DFT results

1. amorphous oxide with a metal composition of In:Ga:Zn = 2:1:2, Ga atom (bonded to 4 O; 3.55 Å from the defect) at interstitial H (charge -1; as a hydroxyl; nearest metals Zn at 2.4 Å, Zn at 2.5 Å, In at 2.7 Å, In at 2.9 Å and In at 3.0 Å): LAK on r2SCAN geometries (remark: such values missed their lab check; a learned potential made the glass; it may ionize in a larger cell; metals trap two of the electrons, and in HSE06 such forms are almost never as stable as charge +1; includes a lasting rearrangement of the glass) quadrupole coupling C_Q of ⁷¹Ga 19.4 MHz